Calculations on P on O's site in monoclinic HfO2 in P21/c (on the O site with 4 Hf neighbours at a mean 2.20 Å, net spin 1 μB at charge +4 and 0 μB at charge +3) with HISS (remark: it has rearranged away from the named sites; one charge is never the lowest (negative U); an unsure charge correction; the host also self-traps holes; such values missed their lab check) yield a vertical emission energy for radiative capture of a hole by the defect in charge state +3 of 1.20 eV and a vertical optical transition energy for hole ionization at q = +4 of 3.28 eV.